Task: estimate the r2SCAN result for Hf3Cu2Ge3 (space group Cmcm, orthorhombic).
Answer: E_form -0.56 eV/atom

Task: estimate the r2SCAN+rVV10 result for MgGa2Te3Se (space group P1, triclinic).
Answer: shear modulus of elasticity 18.0 GPa, modulus of elasticity in tension 45.9 GPa, Poisson's ratio ν 0.27, calculated density 4.91 g/cm3, bulk modulus 33.3 GPa and elastic anisotropy (universal index) 1.3